CuTlO2 [P4/mmm, tetragonal], P = 12 GPa, initial space group P4mm | SevenNet-0 (machine-learned potential) | enthalpy relative to the P4/mmm structure 0.000 meV/atom
CoPd3 [P63/mmc], at 4 GPa | DFT-r2SCAN (remark: doubtful: it includes the strain energy of another functional's geometry) | enthalpy relative to the P4/mmm structure -11.69 meV/atom
Pb2HfNbO6 [P4mm, tetragonal], 9 GPa | PW91 (remark: doubtful: it includes the strain energy of another functional's geometry) | enthalpy relative to the P4/mmm structure 6.83 meV/atom
Mg2ZrTiO6 [I4mm], at 5 GPa | SevenNet-0 (machine-learned potential) | enthalpy relative to the P4/mmm structure -261.9 meV/atom
NaLaSn2O6 [Imm2], at 12 GPa | MACE-MPA-0 (machine-learned potential) | enthalpy relative to the P4/mmm structure -60.06 meV/atom
Pb2ZrTiO6 [I4mm, tetragonal], 5 GPa | revTPSS (remark: doubtful: it includes the strain energy of another functional's geometry) | enthalpy relative to the P4/mmm structure -22.30 meV/atom